Calculated properties

[r2SCAN+U] Cu3NiO5 in P1: volume = 9.6 Å³/atom
[r2SCAN] monoclinic gadolinium pyrosilicate in P21/c (remark: the magnetic order is undecided): net spin moment = 0.00 μB/atom